DFT results

| formula | symmetry | system | theory | result |
|---|---|---|---|---|
| MgHgCd2Se4 | P2221 | 2 + 2 superlattice | hybrid DFT (HSE06) | crystallographic density Dx 5.590 g/cm3; average nearest-neighbor distance 2.621 angstrom; a-axis lattice constant 6.092 angstrom; b-axis lattice constant 12.21 angstrom; c-axis length 6.117 angstrom; average distance from Mg to its 4 nearest neighbors 2.580 angstrom |
| HgSnSe₂ | - | 2D slab | HISS | calculated minimum direct energy gap 0.982 eV |
| tetragonal CdZnPd₂Pt₂Sc₂ | P4̄m2 | 2 + 2 superlattice | DFT (PBEsol) | E_f -0.85 eV/atom |
| tetragonal PdTa | P4/nmm | - | HSE12+SOC | mean density of states in a window of roughly ±0.4 eV centred on EF 0.350 states/eV per atom |
| monoclinic BiSc₃SbTe | P2/c | 2 + 2 superlattice | PET-OMAD-S (machine-learned potential) | Hill shear modulus 38.61 GPa; Young's modulus E in the Hill approximation 97.96 GPa; Poisson's ratio νH in the Hill approximation 0.269; isotropic aggregate VP 4.309 km s⁻¹; S-wave velocity of the polycrystalline material 2.424 km s⁻¹; Debye temperature from elastic constants 274.7 K |
| orthorhombic AuCoCaSiGe | Imm2 | 1 + 1 superlattice | DFT (r2SCAN) | volume per atom 17.6 Å3/atom |
| orthorhombic NiCuCo₂Mo₄ | Pmm2 | 2 + 2 superlattice | DFT (r2SCAN) | average distance from Cu to its 12 nearest neighbors 2.634 angstrom |
| orthorhombic AuAgTi₂ | Pmm2 | 3 + 3 superlattice | hybrid DFT (HSE06) | calculated electronic band gap 0.00 eV |